When 4H-SiC (-1% (11-20) biaxial strain) is calculated with MACE-MPA-0 (machine-learned potential), the strain energy is 3.500 meV/atom and the average in-plane stress (tensile positive) is -5.387 GPa.
When Ag4CuInSn2 [Pm] (-2% biaxial strain in the (010) plane) is calculated with DFT-PBE (remark: doubtful), the strain energy is 3.827 meV/atom.
We ran GFN1-xTB (tight binding) on a sheet of WSe<sub>2</sub> (ε<sub>biax</sub> = -1% in plane) and found that its strain energy is 2.445 meV/atom and its average in-plane stress σ<sub>2D</sub> (+ tensile, − compressive) is -1.282 N/m.
We ran DFT (LDA) on ordered W<sub>0.5</sub>Mo<sub>0.5</sub>SSe [#187] (-3% (0001) biaxial strain) and found that its strain energy is 30.72 meV/atom and its average in-plane stress (tensile positive) is -9.243 GPa.
We ran DFT-PBEsol on tetragonal LaOF [P4/nmm] (-1.2% uniaxial strain along [110]) and found that its strain energy is 1.433 meV/atom and its uniaxial stress σ (positive in tension) is -2.219 GPa.
When Ga<sub>8</sub>P<sub>3</sub>NAs<sub>4</sub> [#160] (+0.75% (0001) biaxial strain) is calculated with r²SCAN+D4, the strain energy is 1.364 meV/atom and the average in-plane stress (tensile positive) is 1.443 GPa.
When ordered In<sub>0.25</sub>Ga<sub>0.75</sub>As<sub>0.5</sub>Sb<sub>0.5</sub> [#6] (-3% (001) biaxial strain) is calculated with DFT-PBEsol, the strain energy is 18.59 meV/atom and the average in-plane stress (tensile positive) is -3.727 GPa.
When wurtzite AlSb (-0.75% (10-10) biaxial strain) is calculated with DFT (LDA), the strain energy is 1.194 meV/atom and the average in-plane stress (tensile positive) is -0.904 GPa.
We ran DFT-PBEsol on Mg<sub>6</sub>SnS<sub>4</sub>Te<sub>3</sub> [#71] (+0.5% (001) biaxial strain) and found that its strain energy is 0.405 meV/atom and its average in-plane stress (tensile positive) is 0.611 GPa.
We ran SevenNet-0+D3(BJ) (machine-learned potential) on ordered In<sub>0.5</sub>Ga<sub>0.5</sub>S<sub>0.25</sub>Se<sub>0.75</sub> [#156] (uniaxial strain ∥ [11-20]: -3%) and found that its strain energy is 4.358 meV/atom and its uniaxial stress σ (positive in tension) is -1.778 GPa.
When ordered In<sub>0.5</sub>Al<sub>0.5</sub>P<sub>0.5</sub>As<sub>0.5</sub> [#156] (+1% (0001) biaxial strain) is calculated with DFT-PBEsol, the strain energy is 2.179 meV/atom and the average in-plane stress (tensile positive) is 1.452 GPa.
We ran DFT-PBEsol on Mg<sub>3</sub>Se<sub>2</sub>Te [#156] ((0001) in-plane biaxial strain of +1.5%, no out-of-plane cell relaxation) and found that its strain energy is 3.446 meV/atom and its average in-plane stress (tensile positive) is 1.396 GPa.
We ran MACE-MPA-0 (machine-learned potential) on ordered PbS<sub>0.2</sub>Te<sub>0.8</sub> [#139] (+2% (001) biaxial strain) and found that its strain energy is 7.730 meV/atom and its average in-plane stress (tensile positive) is 1.734 GPa.
We ran DFT-PBEsol on ordered Ge<sub>0.75</sub>Si<sub>0.25</sub> [#156] (uniaxial strain ∥ [1-100]: +2.4%) and found that its strain energy is 4.896 meV/atom and its uniaxial stress σ (positive in tension) is 3.113 GPa.
When Fe<sub>2</sub>PtNi [#99] (uniaxial strain ∥ [001]: +1%) is calculated with MACE-MPA-0 (machine-learned potential), the strain energy is 0.817 meV/atom and the uniaxial stress σ (positive in tension) is 2.045 GPa.
We ran DFT-PBE on In2SbAs [P-4m2] (-1.5% uniaxial strain along [001]) and found that its strain energy is 0.869 meV/atom and its uniaxial stress σ (positive in tension) is -0.517 GPa.
When β-H<sub>2</sub>CdO<sub>2</sub> (-2.4% (0001) biaxial strain) is calculated with r²SCAN+D4, the strain energy is 6.087 meV/atom and the average in-plane stress (tensile positive) is -3.922 GPa.
We ran Stillinger-Weber (force field) on ordered Cd<sub>0.5</sub>Hg<sub>0.5</sub>Se [#156] (uniaxial strain ∥ [1-100]: -1.5%) and found that its strain energy is 1.352 meV/atom and its uniaxial stress σ (positive in tension) is -1.022 GPa.
We ran rigid-ion Morse (force field) on Ba<sub>2</sub>SrTi<sub>3</sub>O<sub>9</sub> [#99] (+0.8% (001) biaxial strain) and found that its strain energy is 1.094 meV/atom and its average in-plane stress (tensile positive) is 1.722 GPa.
We ran rev-vdW-DF2 on Ge2BiSbS5 [R3m] (+4.5% uniaxial strain along [1-100], other dimensions held) and found that its strain energy is 9.974 meV/atom and its uniaxial stress σ (positive in tension) is 3.061 GPa.
When Y2Sc3AlN6 [P3m1] (+0.5% biaxial strain in the (0001) plane) is calculated with DFT (LDA), the strain energy is 0.757 meV/atom and the average in-plane stress (tensile positive) is 2.289 GPa.
When TaNbO<sub>5</sub> [#11] (+0.8% (001) biaxial strain) is calculated with PET-MAD-S 1.6 (machine-learned potential), the strain energy is 1.324 meV/atom and the average in-plane stress (tensile positive) is 1.868 GPa.
When CdZnO2 [Cm] (+3.38% shear strain between [010] and [100]) is calculated with SevenNet-0 (machine-learned potential), the strain energy is 1.224 meV/atom and the tangential stress is 0.798 GPa.
When SnWO<sub>5</sub> [#6] (+2.25% (010) biaxial strain) is calculated with PET-OMat-S (machine-learned potential), the strain energy is 14.12 meV/atom and the average in-plane stress (tensile positive) is 6.487 GPa.
When ordered Mg<sub>0.5</sub>Zn<sub>0.5</sub>O [#123] (uniaxial strain ∥ [100]: -1%) is calculated with rigid-ion Morse (force field), the strain energy is 0.805 meV/atom and the uniaxial stress σ (positive in tension) is -2.798 GPa.
We ran r²SCAN+D3(BJ) on Mg<sub>3</sub>PAs [#25] (+3% (010) biaxial strain) and found that its strain energy is 14.17 meV/atom and its average in-plane stress (tensile positive) is 3.238 GPa.
We ran PET-MAD-S 1.6 (machine-learned potential) on WN [P63mc] (-3.6% biaxial strain in the (0001) plane, other dimensions held) and found that its strain energy is 44.13 meV/atom and its average in-plane stress (tensile positive) is -17.77 GPa.
We ran DFT-PBE on Ti<sub>2</sub>Fe<sub>4</sub>SnC [#123] ((100) in-plane biaxial strain of -3.6%, no out-of-plane cell relaxation) (remark: doubtful: it includes the strain energy of another functional's geometry) and found that its strain energy is 142.5 meV/atom.
We ran PBE+D4 on epsilon-InSe [#187] (+1.5% (0001) biaxial strain) and found that its strain energy is 2.946 meV/atom and its average in-plane stress (tensile positive) is 1.001 GPa.
When ordered PbZr<sub>0.5</sub>Hf<sub>0.5</sub>O<sub>3</sub> [#25] (uniaxial strain ∥ [001]: -0.8%) is calculated with CHGNet 0.3.0 (machine-learned potential), the strain energy is 0.343 meV/atom and the uniaxial stress σ (positive in tension) is -0.921 GPa.
We ran PBE+D3(BJ) on GaB<sub>3</sub>N<sub>2</sub>P<sub>2</sub> [#44] (+1.6% (010) biaxial strain) and found that its strain energy is 6.467 meV/atom and its average in-plane stress (tensile positive) is 4.429 GPa.
When Cs2HgF4 [I4/mmm] (+1.5% biaxial strain in the (001) plane) is calculated with PBE+D3(BJ), the strain energy is 1.866 meV/atom and the average in-plane stress (tensile positive) is 0.847 GPa.